We ran DFT-r2SCAN on a Zn vacancy next to a substitutional W impurity at the In site in GaInO₄Zn (P2/m) (ordered-cation cell, In site, coordination number 6 (O), d_avg = 2.19 Å, M = 1 μB (q = +2), M = 0 μB (q = +1)) (remark: one charge would lose its carrier to a band; this method missed its lab check) and found that its transition level above valence band (+2/+1) is -0.26 eV and its transition level below conduction band (+2/+1) is 2.05 eV.
We ran r2SCAN+rVV10 on r2SCAN geometries on an extra Ge atom in amorphous AlN (mean over cells' lowest sites) (remark: not checked against measurements; a learned potential made the glass) and found that its transition level above valence band (+2/0) is 1.30 eV.
We ran DFT-HSE06 on Fe on Hf's site in HfO2 (Pca21) (remark: less sure for a partly filled d or f shell; the host's gap may be too narrow; this method missed its lab check) and found that its transition level above valence band (0/-1) is 0.83 eV, its transition level below conduction band (0/-1) is 5.27 eV, its transition level above valence band (-1/-2) is 3.44 eV and its transition level below conduction band (-1/-2) is 2.65 eV.
We ran DFT-HSE06 on a substitutional vanadium impurity at the Si site next to a substitutional Cl impurity at the C site in 4H-CSi (on the quasi-cubic site of C and the quasi-cubic site of Si, net spin 1 μB at charge +3 and 2 μB at charge +2) and found that its transition level above valence band (+3/+2) is 0.63 eV and its transition level below conduction band (+3/+2) is 2.51 eV.